a free-standing (101) film of 8 cation layers cut from polar orthorhombic (Pca21) HfO2 (polar axis c, with 3 HF taken up on each face per 36 Å² cell) was studied in r2SCAN+rVV10 (remark: not checked against measurements; includes the effect of the field from its faces' net charge; it may have no barrier to the lower form; only metastable), where its excess stress per surface in the direction of the 5.01 Å cell edge (positive values tensile) equals -0.63 N/m, its excess stress per surface transverse to the 5.01 Å cell edge (positive values tensile) equals 0.00 N/m and its absolute off-diagonal in-plane component of the excess stress tensor per face, with one axis along the 5.01 Å cell edge equals 0.56 N/m.